According to DFT-PBEsol, a sheet of PtS2 in P-3m1 (3 layers) has a directionally averaged hole effective mass (harmonic mean) of 0.838 m_0.
According to rev-vdW-DF2, MgGeTi₂O₆ in No. 146 has a directionally averaged hole effective mass (harmonic mean) of 6.914 m_0.
At the revPBE level, ordered In₀.₅Sc₀.₂₅Al₀.₂₅N in No. 10 shows a directionally averaged hole effective mass (harmonic mean) of 0.469 m_0.
At the DFT-PBE level, LuBiV2O8 in I-4 shows a directionally averaged hole effective mass (harmonic mean) of 1.466 m_0.
At the MS2 level, an ultrathin sheet of 2H-WTe₂ (2 layers thick) shows a directionally averaged hole effective mass (harmonic mean) of 0.400 m_0.
According to PBEsol+U, Ca₂CrWO₈ in No. 119 (remark: doubtful) has a directionally averaged hole effective mass (harmonic mean) of 7.249 m_0.
According to DFT-PBEsol, ordered Sn₀.₂₅Si₀.₅Ge₀.₂₅O₂ in No. 5 has a directionally averaged hole effective mass (harmonic mean) of 3.415 m_0, a Voigt–Reuss–Hill shear modulus of 21.75 GPa, a VRH Young's modulus of 43.06 GPa, a highest Γ-point phonon frequency of the simulation cell of 1070 cm^-1 and a mixing enthalpy with respect to C2 SnSi₃O₈ and C2 SnGe₃O₈ of 10.35 meV per atom.
According to DFT (r2SCAN), MgZnHf2O6 in R3 has a directionally averaged hole effective mass (harmonic mean) of 1.635 m_0 and a mixing enthalpy with respect to R3c ZnHfO₃ and R3c MgHfO₃ of 0.310 meV per atom.
According to vdW-DF-C09, MgSn₂Br₆ in No. 162 has a directionally averaged hole effective mass (harmonic mean) of 0.471 m_0.
According to DFT-PBEsol, Al8As7P in P3m1 has a directionally averaged hole effective mass (harmonic mean) of 0.298 m_0 and a mixing enthalpy with respect to P63mc AlAs and P63mc AlP of 2.317 meV per atom.
At the LAK level, PbCdSeTe in R3m shows a directionally averaged hole effective mass (harmonic mean) of 0.494 m_0.
According to DFT-PBEsol, K₂AgBi in No. 63 has a directionally averaged hole effective mass (harmonic mean) of 1.433 m_0.